Calculated properties

formula & space group & system & method & remark & result \\
\hline
tetragonal ScGeSbO$_6$ & P4$_2$nm & $\mathrm{V_{Sb}}$ center & r2SCAN with HSE06 band edges & - & (3+/2+) charge transition level above the VBM 0.97 eV; (3+/2+) charge transition level below the CBM 2.82 eV \\
collinsite (Ca$_2$Mg(PO$_4$)$_2$·2H$_2$O) & - & $\mathrm{H_{i}}$ center & r2SCAN with HSE06 band edges & - & (1+/1-) charge transition level above the VBM 4.44 eV; (1+/1-) charge transition level below the CBM 3.03 eV \\
rhombohedral CrSbSe$_2$ & R-3m & - & r2SCAN with spin–orbit coupling & - & μ$_{orb}$ of Cr (spins ∥ c) 0.008 Bohr magnetons; μ$_{orb}$ of Se (spins ∥ c) 0.005 Bohr magnetons; orbital moment per Cr atom (M ∥ a) -0.005 Bohr magnetons \\
rhombohedral Cd$_5$Te$_4$S & R3m & holes & r2SCAN with spin–orbit coupling & The undoped crystal's own electrons and holes change the coefficient by 10 μV/K or more up to 10¹⁸ per cm³ at 600 K and up to 10¹⁹ at 900 K, and the second set's often at heavier doping and lower temperature too. Those values hang on the gap, and on giving electrons and holes the same relaxation time. r2SCAN usually makes a gap too narrow. HSE06 gives these bands a gap of 0.84 eV & (PF/τ)_max (600 K, abs(S) ≥ 100 μV/K) 8.5 ×10¹⁰ W/(m K² s) \\